DFT results

Task: estimate the HISS result for indium tin gallium telluride (InSnGaTe3) (Fmm2, #42).
Answer: density of states within about 0.4 eV of the Fermi level 0.342 states/eV per atom